glassy InGaZnO4, Ga atom (bonded to 4 O; 3.13 Å from the defect) at interstitial H (charge -1; as H on metal; nearest metals Ga at 1.6 Å, Ga at 2.6 Å, In at 2.7 Å, Zn at 2.9 Å and Ga at 3.0 Å) / LAK on r²SCAN geometries (remark: such values missed their lab check; a learned potential made the glass; usually not the lowest form at this charge) / quadrupole coupling C_Q of ⁷¹Ga 20.5 MHz
a 4-atom Rh cluster on α-cristobalite SiO2(101) with 4.9 F per nm², lowest form found, unreacted with the surface / rev-vdW-DF2 (remark: the same calculation in r2SCAN+rVV10 missed its lab check; an atom lies within the surface; rests on an intact structure that is metastable against reacting with the surface; a cluster changed between flat and heaped in this method; the flat form isn't level) / binding energy per atom against isolated adatoms (positive if bound) 2.04 eV / energy to detach one atom as an isolated adatom 3.58 eV